Simulation summary

| Crystal | Symmetry | Case | Theory | Remark | Result |
|---|---|---|---|---|---|
| RuAl | Pm-3m | randomly placed Ta atoms on Al sites, 11.8 per 100 lattice sites, or 24% of the Al sites, atoms at rest, averaged over directions | LDA + Kubo-Greenwood on PBEsol geometries | - | ρ_res 59.0 μΩ cm; ratio of residual resistivity ρ_0 to defect content 5.0 μΩ cm per % of sites |
| Nb₂N (niobium subnitride) | P3̄1m | Fᵢ migration | DFT (r2SCAN) | not checked against measurements; the barrier for three-dimensional diffusion is at rougher settings; one hop wasn't confirmed by a DFT saddle, so a barrier may be higher | classical energy barrier to three-dimensional migration (no ZPE) 1.33 eV; ZPE-corrected migration barrier for 3D diffusion 1.31 eV |
| rutile GeO2 | P42/mnm | Ni on Ge's site, net spin 0 μB at charge 0 and 1 μB at charge -1 | DFT (r2SCAN) | such values missed their lab check | Franck–Condon relaxation energy in charge state 0 after a vertical transition from charge state -1 0.82 eV; Huang–Rhys factor S for relaxation in charge state 0 from the geometry of charge state -1 12; effective phonon energy at charge 0, 0/-1 configuration coordinate 60 meV; Franck–Condon relaxation energy in charge state -1 after a vertical transition from charge state 0 0.88 eV; Huang–Rhys factor S for relaxation in charge state -1 from the geometry of charge state 0 13; effective phonon energy at charge -1, 0/-1 configuration coordinate 62 meV |
| (SH + H)/Ge(100)-(2×1) with one pair on every dimer and all pairs oriented alike along the row | - | band of the S-H stretch of weakly hydrogen-bonded SH bonded to Ge (one mode per cell) at the reacting site before the step S-H* + SiMe3(NMe2) → S-SiMe3* + HNMe2, 1.3 nm² cell | DFT (PBEsol) | not checked against measurements; rough, from few k-points | absolute IR intensity A per cell (E ∥ surface, both directions summed) 260 km/mol |
| the reaction CH3CH2CH3* → CH3CH2CH2* + H* on Rh(100) | - | - | rev-vdW-DF2 | - | transition-state C–H bond length for the bond being broken 1.56 Å; rigid-slab imaginary frequency at the first-order saddle point, given as a positive number 777 cm^-1; Q_ads^TS (Bader, net) -0.01 e; ZPE correction to the forward barrier -0.15 eV |
| the aqueous cleavage of the Si-Sb bond of SiF3-SbH2 (a cluster model of antimony-doped silicon) by HF | - | 3 further explicit waters, etchant at 1 mol/L, associative path | ωB97M-V/SMD//B3LYP-D4 | this method missed its lab check | ΔG_PC relative to isolated reactants (T = 25 °C) -71.4 kJ mol⁻¹ |
| a-In–Ga–Zn–O with cation ratio In:Ga:Zn = 1:3:6 | - | Zn atom (with a share of the trapped electrons; neighbours O at 1.95, 1.98 and 2.13 Å; nearest metal Zn at 2.42 Å; 4.72 Å from the defect) at interstitial H (charge -1; as a hydroxyl; nearest metals Zn at 2.6 Å, Zn at 2.7 Å, Zn at 2.9 Å, Ga at 3.0 Å and In at 3.2 Å) | DFT (r2SCAN) | a learned potential made the glass; it may ionize in a larger cell; metals trap two of the electrons, and in HSE06 such forms are almost never as stable as charge +1 | s-electron gain inside the atomic sphere vs. the same atom with no defect 0.07 |
| HfSiO₄ (hafnium(IV) silicate) | I4₁/amd | substitutional cobalt impurity at the hafnium site, charge +1, spin 3, about C1 symmetry, nucleus: O with 1 Si at 1.64 Å, 1 Co at 1.93 Å and 1 Hf at 2.28 Å, 1.93 Å from the atom with the most spin | DD-PBE0 on HSE06 geometries | a lower, rearranged state exists; the ground state is unsure | ¹⁷O A_iso -16.5 MHz; ¹⁷O anisotropic HFCC A_aniso (A∥ = A_iso + 2A_aniso) -1.92 MHz; nuclear quadrupole coupling constant of ¹⁷O -4.13 MHz; Voronoi atomic spin population ρ 0.154 electrons |
| O at an interstitial site in amorphous Ga-Zn oxide (Ga:Zn = 1:2 at. ratio) | - | at a site where it rests at charge 0 as a peroxide ion, with O bonded to Ga at 1.97 Å, Zn at 2.29 Å, and O bonded to Zn at 2.05 Å, Ga at 2.11 Å, Zn at 2.21 Å | DFT (r2SCAN) | a learned potential made the glass; not checked against measurements, and a related check on crystals missed; the RPA puts such levels lower in energy; one site in one model | E_CBM - E(2-/0) 0.87 eV |
| amorphous Ga-Zn oxide (Ga:Zn = 1:1) | - | O atom (bonded to 2 Ga and 1 Zn at 1.83 to 1.95 Å), defect-free, quenched sample 5 | DFT (r2SCAN) | such values missed their lab check; a learned potential made the glass | C_Q(¹⁷O) 5.71 MHz; electric-field-gradient (EFG) asymmetry η 0.57 |
| excess Y atom in non-crystalline Ru₅₀Zr₅₀ | - | relaxed from the largest voids, mean over sites | PBEsol on r²SCAN geometries | the same calculation in r2SCAN missed its lab check; a learned potential made the glass; single hops understate the barrier to diffusion | lowest barrier for a single hop 1.61 eV |
| gas-phase ion-pair formation e⁻ + SiF(NMe2)3 → SiF(NMe2)2⁻ + NMe2⁺ (rearranged) + e⁻ | - | - | ωB97M-V//ωB97X-D3(BJ) | not checked against measurements | E_th (thermochemical, 0 K) 8.75 eV |